Calculated properties

[r2SCAN meta-GGA] La3Mg3Pt2Au [P-62m, #189]: states at the Fermi level = 0.74 per eV per atom
[r2SCAN+rVV10] TlInS [P2_1/m, #11]: states at the Fermi level = 0.012 per eV per atom
[r2SCAN meta-GGA] Mn2ZnIn [P4/mmm, #123]: states at the Fermi level = 0.40 per eV per atom
[r2SCAN meta-GGA] ordered BaGe0.5Si1.5 [Fmmm, #69]: states at the Fermi level = 0.51 per eV per atom
[r2SCAN meta-GGA] Au2ZnAl [P4mm, #99]: states at the Fermi level = 0.24 per eV per atom
[r2SCAN meta-GGA] CePaCo2P2 [P-3m1, #164]: states at the Fermi level = 0.44 per eV per atom
[r2SCAN meta-GGA] CaHf2Pd3 [P4/mmm, #123]: states at the Fermi level = 0.62 per eV per atom
[r2SCAN meta-GGA] La2PtAl3 [R-3m, #166]: states at the Fermi level = 0.46 per eV per atom
[r2SCAN+rVV10] Ta4Pd3S16 [C2/m]: states at the Fermi level = 0.11 per eV per atom
[r2SCAN meta-GGA] ZrRh2Ir [P4/mmm, #123]: states at the Fermi level = 0.73 per eV per atom
[r2SCAN meta-GGA] ordered Hf0.75Zr0.125Ti0.125 [Amm2, #38]: states at the Fermi level = 0.68 per eV per atom
[r2SCAN meta-GGA] HfMn2 [P6_3/mmc, #194]: states at the Fermi level = 0.49 per eV per atom